DFT results

compound, symmetry, system, theory, remark, result
RuWN, P4/nmm, "neutral V_N, 24-atom host supercell", PBEsol, -, average DOS within approximately ±0.4 eV of the Fermi level 0.682 states/eV per atom
NiB, Cmcm, -, r2SCAN, -, average DOS within approximately ±0.4 eV of the Fermi level 0.288 states/eV per atom
hcp gold, -, -, vdW-DF-cx, doubtful, average DOS within approximately ±0.4 eV of the Fermi level 0.273 states/eV per atom
Co17Th2, R-3m, -, r2SCAN, -, average DOS within approximately ±0.4 eV of the Fermi level 0.999 states/eV per atom; electron spin polarization in an energy window around E_F -68.26 %; highest spin magnetic moment among all atomic sites 1.904 μB
Ba4Mg2In2Si3Ge, Fmm2, "neutral Ge-on-Mg antisite (next to 1 Ge and 2 Si), 24-atom cell", r2SCAN, -, average DOS within approximately ±0.4 eV of the Fermi level 0.347 states/eV per atom
WMoN2, P3m1, "C substituting for N (site 4 of 4), 1 in 16", PBEsol, -, average DOS within approximately ±0.4 eV of the Fermi level 0.428 states/eV per atom
lanthanum disilicide, Fddd, -, PBEsol, -, average DOS within approximately ±0.4 eV of the Fermi level 0.519 states/eV per atom
lutetium nickel borocarbide, I4/mmm, -, MS2, "doubtful: the average over energy may be far from the value at the Fermi level itself, and can even change the other way", average DOS within approximately ±0.4 eV of the Fermi level 0.395 states/eV per atom
NbWTe4, P-6m2, "Ta substituting for Nb, 25% Ta", LDA, "doubtful: the cells may differ in a second way, such as a distortion that only some of them made, so their differences needn't come from the stated change", average DOS within approximately ±0.4 eV of the Fermi level 0.458 states/eV per atom
SiSn, P3m1, -, LDA, -, average DOS within approximately ±0.4 eV of the Fermi level 0.128 states/eV per atom
corundum vanadium sesquioxide, -, "neutral Va_V, 40-atom host supercell", r2SCAN, -, average DOS within approximately ±0.4 eV of the Fermi level 0.465 states/eV per atom; electron spin polarization in an energy window around E_F 83.07 %; net spin magnetization integrated over the cell 26.98 μB; highest spin magnetic moment among all atomic sites 1.472 μB
AlLiSi, P4/nmm, "neutral Li_Si, 24-atom host supercell", PBEsol, -, average DOS within approximately ±0.4 eV of the Fermi level 0.246 states/eV per atom
gallium-I, -, -, PBE, -, average DOS within approximately ±0.4 eV of the Fermi level 0.251 states/eV per atom
MnP-type platinum silicide(0 1 0), -, 5.4 Å thin film, PBEsol, -, average DOS within approximately ±0.4 eV of the Fermi level 0.424 states/eV per atom
ordered W0.5Mo0.5Al5, P312, "neutral V_Al (site 5 of 5), 36-atom host supercell", PBE, "doubtful: the average over energy may be far from the value at the Fermi level itself, and can even change the other way", average DOS within approximately ±0.4 eV of the Fermi level 0.286 states/eV per atom
MoTaS3Se, P3m1, "neutral Mo_S (site 1 of 3), 24-atom host supercell", rev-vdW-DF2, -, average DOS within approximately ±0.4 eV of the Fermi level 0.241 states/eV per atom
NbHf2Sc, Pmm2, "Na_Hf (next to 6 Hf, 2 Nb and 4 Sc), 25% Na doping", PW91, -, average DOS within approximately ±0.4 eV of the Fermi level 1.052 states/eV per atom
NbBaO3, P63/mmc, -, revTPSS, -, average DOS within approximately ±0.4 eV of the Fermi level 0.213 states/eV per atom
Pt2Sn3, P63/mmc, -, PBEsol, -, average DOS within approximately ±0.4 eV of the Fermi level 0.333 states/eV per atom
Be2CaGe2, P4/nmm, "neutral Ca_i, 30-atom host supercell", PBE, -, average DOS within approximately ±0.4 eV of the Fermi level 0.164 states/eV per atom
tantalum disilicide, P3212, "As_Si, 1/18 substitution", PW91, -, average DOS within approximately ±0.4 eV of the Fermi level 0.301 states/eV per atom
Si3C, P-4m2, "O substituting for C, 1 in 8", r2SCAN, -, average DOS within approximately ±0.4 eV of the Fermi level 0.057 states/eV per atom
rock-salt YSe, Fm-3m, -, r2SCAN, doubtful, average DOS within approximately ±0.4 eV of the Fermi level 0.446 states/eV per atom
MoNbS4, P-6m2, "neutral V_S (next to 3 Nb), 24-atom host supercell", GFN1-xTB (tight binding), -, average DOS within approximately ±0.4 eV of the Fermi level 0.435 states/eV per atom
ReMoS4, Pmma, "neutral Re_Mo, 24-atom host supercell", PBE+D3(BJ), -, average DOS within approximately ±0.4 eV of the Fermi level 0.409 states/eV per atom
VTiO4, I-4m2, -, PBE, doubtful, average DOS within approximately ±0.4 eV of the Fermi level 0.449 states/eV per atom; electron spin polarization in an energy window around E_F 91.52 %
MoReS2Te2, Imm2, -, LDA, -, average DOS within approximately ±0.4 eV of the Fermi level 0.405 states/eV per atom
VSi5C6, P-4m2, "Sb_Si (site 3 of 3), 10% Sb doping", LAK, -, average DOS within approximately ±0.4 eV of the Fermi level 0.168 states/eV per atom; electron spin polarization in an energy window around E_F 65.11 %; net spin magnetization integrated over the cell 2.687 μB; highest spin magnetic moment among all atomic sites 1.186 μB
iron(II) iodide, P-3m1, "Ag_Fe, 11.1% Ag doping", PBE, -, average DOS within approximately ±0.4 eV of the Fermi level 0.899 states/eV per atom; electron spin polarization in an energy window around E_F -79.75 %; net spin magnetization integrated over the cell 32.99 μB; highest spin magnetic moment among all atomic sites 3.340 μB
BiRuAl2O6, R3, "Mn substituting for Al (site 2 of 2), 12.5% Mn", vdW-DF-cx, doubtful, average DOS within approximately ±0.4 eV of the Fermi level 0.344 states/eV per atom; electron spin polarization in an energy window around E_F -49.24 %
CuAuSb, Pmm2, "neutral V_Sb (next to 6 Au and 3 Cu), 24-atom host supercell", PBEsol, -, average DOS within approximately ±0.4 eV of the Fermi level 0.326 states/eV per atom
ZrHfCN, P4/mmm, "neutral V_Hf, 32-atom host supercell", PBEsol, -, average DOS within approximately ±0.4 eV of the Fermi level 0.194 states/eV per atom